Calculated properties

DFT-r2SCAN gives hydrogen interstitial close to the amorphous HfO2/amorphous InGa3Zn2O8 interface (on the a-InGa3Zn2O8 side, 3.3 Å from interface 2, bonds to O: 1 at charge +1, 1 at charge -1) (remark: one site in one model; one charge is only metastable; includes a wider rearrangement of the stack; the H stays a proton, with its electrons on the stack's own atoms; not converged with the cell's size; its depth differs with its charge; the same calculation in HSE06 missed its lab check) a (+1/-1) charge transition level above the a-InGa3Zn2O8 VBM of 2.73 eV. DFT-r2SCAN gives an O vacancy near the interface of amorphous Al2O3 on amorphous InGa3Zn2O8 (6.5 Å into the amorphous InGa3Zn2O8 from interface 2, at a site bonded to 1 Ga + 2 In + 1 Zn) (remark: one site in one model; a metastable level in HSE06; the glass itself may hold the carrier; the same calculation in HSE06 missed its lab check) a (+1/0) charge transition level above the a-InGa3Zn2O8 VBM of 1.14 eV.